| Crystal | Space group | Case | Theory | Result | measured |
|---|---|---|---|---|---|
| zinc monoselenide | - | -1% (110) biaxial strain | DFT-PBEsol | lowest optical phonon frequency at Γ (imaginary shown as negative) 212.5 cm^-1; mean κ_lat (T = 300 K) 20.30 W/m-K; average κL at room temperature (isotopically pure) 21.40 W/m-K | unstrained ZnSe (F-43m): thermal conductivity 18 W/(m K) (polycrystal, CVD) |
| Ga5PAs4 | I-4m2 | -1.6% biaxial strain in the (001) plane | DFT-r2SCAN | lowest optical phonon frequency at Γ (imaginary shown as negative) 64.19 cm^-1 | - |
| Eu4Pt | P2/m | - | DFT-HSE06 | lowest optical phonon frequency at Γ (imaginary shown as negative) 19.73 cm^-1 | - |
| tetragonal HfRh2Ga | I4/mmm, No. 139 | - | PET-OMat-S (machine-learned potential) | lowest optical phonon frequency at Γ (imaginary shown as negative) 134.6 cm^-1 | - |